{"formula": "InP(111) slab", "sg": "F-43m, no. 216", "case": "20.5 Å slab, with a stepped cut in a cell of 8.35 × 8.35 Å at 60°, on one of the slab's two faces, for the P atom 0.06 Å below the outermost atom", "xc": "r2SCAN meta-GGA", "remark": "may depend on the slab's thickness", "Bader charge [e]": -0.76, "shortest P-In distance [Å]": 2.498}
{"formula": "Al3Ir(0001) slab", "sg": "P63/mmc, no. 194", "case": "Na3As-type structure, 15.5 Å slab, with a stepped cut in a cell of 8.53 × 8.53 Å at 60°, on one of the slab's two faces, for the Al atom 0.84 Å below the outermost atom", "xc": "r2SCAN meta-GGA", "remark": "r2SCAN probably overstates the clean faces' magnetism; may depend on the slab's thickness", "Bader charge [e]": 1.85, "shortest Al-Ir distance [Å]": 2.497}
{"formula": "Zn", "sg": "P63/mmc", "case": "(11-20) surface, 15.7 Å slab, with a stepped cut in a cell of 4.52 × 9.84 Å, for the Zn atom 0.81 Å below the outermost atom", "xc": "r2SCAN meta-GGA", "remark": "may depend on the slab's thickness", "Bader charge [e]": -0.03, "shortest Zn-Zn distance [Å]": 2.563}
{"formula": "Bi(10-11) slab", "sg": "R-3m, no. 166", "case": "A7 structure, 18.7 Å slab, with a stepped cut in a cell of 9.06 × 9.80 Å at 62°, on one of the slab's two faces, for the Bi atom 0.19 Å below the outermost atom", "xc": "r2SCAN meta-GGA", "remark": "may depend on the slab's thickness", "Bader charge [e]": -0.04, "shortest Bi-Bi distance [Å]": 3.049}